DFT results

YAuZn11 (space group C2/m, monoclinic) | r²SCAN | incompressibility 99 GPa
ZnBeSe2 (space group P-4m2, tetragonal) | r²SCAN | V/N 20 Å³/atom
MgGa (space group I4_1/a, tetragonal) | r²SCAN | incompressibility 57 GPa
10H-SiC (space group P3m1, trigonal) | AMSET without the carriers' screening of phonons (r2SCAN's bands fitted to HSE06's, with spin-orbit coupling) | Fröhlich scattering fraction for holes in the impurity-free crystal at 600 K 78 % | AMSET peak σS² along the most favorable axis divided by σS² along the least favorable axis at equal p-type doping and 600 K 3.7 | (S²σ)_max for hole doping along the highest-PF axis (AMSET, T = 600 K) 24.0 μW/(cm K²) | AMSET-predicted p-type electrical conductivity at a carrier density of 10¹⁹ cm⁻³ and T = 600 K 24 S/cm | AMSET carrier mobility at a p-type doping level of 10¹⁹ cm⁻³ and T = 600 K 15 cm²/Vs
MgCdSeS (space group P3m1, trigonal) | G0W0 with spin-orbit coupling | computed E_gap 2.8 eV
ilmenite-type MgGeO3 (space group R-3), temperature: 300, grain: 20, mass of: Mg, mass: 65.4 | Boltzmann equation in the hybrid HSE06, with Mg's mass set to 65.4 | mean LTC at 300 K and 20 nm grain size from BTE calculations with the HSE06 hybrid functional after changing one element's atomic mass 4.71 W/(m K)
In2BiAs (space group P-4m2, tetragonal) | r2SCAN+rVV10 | enthalpy of formation -0.2 eV/atom
hexagonal Co2Ge (space group P6_3/mmc, hexagonal) | r²SCAN | metric chroma (C*) 5 | lightness in CIE L*a*b* colour space 76 | a* 2 | yellowness (b*) 5 | minimum principal-axis plasma energy ħω_p,min 1.86 eV | principal plasma energy ratio ħω_p,mid/ħω_p,max 0.79
PtTe5 (space group P2/m, monoclinic) | r2SCAN+rVV10, harmonic | minimum r2SCAN phonon frequency at cell-doubling zone-boundary points (negative if imaginary) 16 cm^-1 | ω_max(Γ) (r2SCAN, no LO-TO splitting) 162 cm^-1 | r2SCAN frequency of the lowest optical mode at Γ (negative values denote imaginary frequencies) 42 cm^-1 | average phonon frequency (r2SCAN) 103 cm^-1 | zero-point energy (r2SCAN) 19.2 meV atom⁻¹ | ratio of upper to lower edge energy of the lowest-energy phonon gap with the r2SCAN meta-GGA (taken as 1 if gapless) 1
Te2SeO7 (space group Pmn21) | HSE06+D3 | enthalpy of formation -0.8 eV/atom
Bi6TaO12 (space group R-3, rhombohedral) | r²SCAN | hyperbolic window width ΔE 0.15 eV | metric chroma (C*) 4 | lightness in CIE L*a*b* colour space 47 | a* -2 | yellowness (b*) -3 | minimum principal-axis plasma energy ħω_p,min 0.94 eV
Cd(C6H6PO2)Cl·H2O (space group C2/c, monoclinic) | r2SCAN+rVV10 | ω_max(Γ) without LO-TO splitting 3596 cm^-1 | position of the strongest Raman peak between 120 and 400 cm⁻¹ 125 cm^-1 | Raman scattering efficiency of the strongest peak in the 120–400 cm⁻¹ range 132.5 10⁻⁹ per cm and steradian | Raman area ratio A_peak/A_total (strongest peak within 120–400 cm⁻¹ over full spectrum) 15 % | total Raman efficiency S_tot in the 120–400 cm⁻¹ window without LO lines 342.0 10⁻⁹ per cm and steradian
AgAl3As2Te2 (space group P-4m2, tetragonal) | HSE06 with spin-orbit coupling where it matters, over all directions | effective mass of electrons 0.42 mₑ
Nd2Zn15Ge2 (space group R-3m, rhombohedral) | r²SCAN | incompressibility 88 GPa
Lu2MgS4 (space group Pnma, orthorhombic) | HSE06 | computed minimum direct band gap 3.54 eV | bandgap calculated with spin–orbit coupling (SOC) 3.50 eV | mass per unit volume 5.06 g/cc | energy relative to competing phases 31 meV atom⁻¹
KInTe2 (space group I4/mcm, tetragonal) | HSE06 | aa component of the lattice thermal conductivity tensor at 300 K (phonon Boltzmann equation, DFT-HSE06) 0.56 W/(m K) | b-axis lattice thermal conductivity at 300 K (HSE06, phonon BTE) 0.56 W/(m K) | κ_L along c at 300 K (HSE06, phonon BTE) 2.31 W/(m K) | phonon MFP at 50% of cumulative κ_L at 300 K from the HSE06 Boltzmann transport equation 12.2 nm | orientation-averaged phonon thermal conductivity at 300 K excluding phonon-isotope scattering (BTE with the HSE06 hybrid functional) 1.15 W/(m K) | relative contribution of four-phonon processes to the scattering of heat-carrying modes at 300 K, from the Boltzmann transport equation with HSE06 18.6 %
La3SbO3 (space group C2/m, monoclinic) | HSE06, on the structure from r2SCANh, of the electrons alone, at long wavelengths | refractive index n (HSE06) 2.717 | HSE06 birefringence 0.553
CdZnSi2P4 (space group I-4, tetragonal), temperature: 300, grain: 20, mass of: Si, mass: 89.0 | Boltzmann equation in r2SCAN, with Si's mass set to 89 | wave-like tunneling fraction of the lattice thermal conductivity at 300 K from the Boltzmann transport equation in r2SCAN with the mass of one element altered 0.32 % | Γ_4ph/Γ_total of heat-carrying phonons at 300 K (r2SCAN, BTE, mass of one element changed) 8.2 % | phonon mean free path at 50% cumulative lattice thermal conductivity at 300 K (BTE, r2SCAN, one element's mass changed) 423.8 nm | a-axis lattice thermal conductivity κ_lat at 300 K with mass substitution on one element (r2SCAN, phonon BTE) 22.42 W/(m K) | b-axis lattice thermal conductivity at 300 K (BTE, r2SCAN) with the atomic mass of one element changed 22.42 W/(m K) | κ_ph ∥ c (300 K, phonon BTE, DFT-r2SCAN, modified mass for one element) 23.04 W/(m K)
Sb2S3 (space group R-3m, rhombohedral) | HSE06+D3 | total magnetic moment per atom 0.0 Bohr magnetons per atom
Pt2S3 (space group R-3m, rhombohedral) | r2SCAN+rVV10 | shear modulus of elasticity 39 GPa | E 95 GPa
PbAs2O6 (space group P-31m, trigonal) | HSE06, on the structure from r2SCAN | optical dielectric constant ε_∞ calculated with HSE06 3.92
Hf4CdZn (space group Cmmm, orthorhombic) | r²SCAN | V/N 21 Å³/atom
TaBSe (space group R-3m) | r²SCAN | total magnetic moment per atom 0.0 Bohr magnetons per atom
Lu2Hf2O7 (space group C2/m, monoclinic), (111) surface plane | r²SCAN | E_vac − E_VBM 6.3 eV
fluor-topaz (Al2SiO4F2) | HSE06 | total magnetic moment per atom 0.0 Bohr magnetons per atom
TaNbO4 (space group C2/m, monoclinic) | perturbation theory (r2SCAN) | high-frequency dielectric constant used as input to AMSET 8.4
Ca5Al6O14 (space group Cmc21) | r²SCAN | static dielectric constant ε_0 10
HgZn3Te4 (space group I-42m, tetragonal), temperature: 300 | r2SCAN+rVV10 | largest eigenvalue of κ_lat (r2SCAN, phonon BTE, T = 300 K) 2.97 W/(m K) | mean κ_lat at 300 K with no phonon–isotope scattering (r2SCAN phonon BTE) 2.87 W/(m K) | 4-phonon to total scattering rate ratio for heat-carrying modes (phonon BTE, r2SCAN, 300 K) 22.8 % | phonon mean free path at 50% cumulative lattice thermal conductivity at 300 K (BTE, r2SCAN) 61.2 nm | κ_lat along the a axis at 300 K from the phonon Boltzmann equation in r2SCAN 2.97 W/(m K) | component of the lattice thermal conductivity tensor along b at 300 K (DFT-r2SCAN, BTE) 2.97 W/(m K)
LaAg2Zn3 (space group P6/mmm, hexagonal), (11-21) surface plane | r²SCAN | γ_surf 1.1 J m-2
SrLa2O4 (space group Pnma, orthorhombic) | HSE06 | total magnetic moment per atom 0.0 Bohr magnetons per atom
double perovskite Ba2YSbO6 | r²SCAN | mass per unit volume 6.42 g/cc | energy relative to competing phases -109 meV atom⁻¹ | cohesive energy (E_coh) 5.71 eV/atom
Rb2Au3 (space group Immm, orthorhombic) | r2SCAN, for the best-conducting or the mean polarisation (remark: above a zero of ε1 at 1.13 eV that is too damped to count) | lowest plasmon resonance energy (max-conductivity or avg. polarization) 6.65 eV